r²SCAN predicts that Sr₂Mg₂Pt₂Si₃Ge (space group #5) has a softest optical mode frequency at q = 0 (negative if unstable) of 71.34 cm⁻¹.